Simulation summary

r2SCAN run on Ca2AgGa6Sn in P-4m2 finished: occupation n_5s per Sn atom = 1.3, tin 5s band centre (filled states only, Fermi level at zero) = -8.22 eV, occupation n_5p per Sn atom = 2.8, tin 5p band centre (filled states only, Fermi level at zero) = -3.92 eV
r2SCAN+rVV10 run on KNaAsSe3 in No. 63 finished: Vzz(K) = -0.95 ×10²¹ V/m², asymmetry parameter η of the K EFG tensor = 0.80, magnitude of the K quadrupole coupling constant = 1.39 MHz, highest K NQR frequency = 0.765 MHz, Vzz(Na) = -0.43 ×10²¹ V/m², asymmetry parameter η of the Na EFG tensor = 0.15
r2SCAN+rVV10 run on Sr6As2PN in P21/c finished: E_above_hull = 41 meV per atom, cohesive energy Ec = 3.80 eV per atom, calculated density = 4.02 g/cm3
r2SCAN run on SrAu3In4 in No. 123 finished: Im ε_inter at ħω = 3 eV = 10, Im ε_inter at ħω = 5 eV = 3.3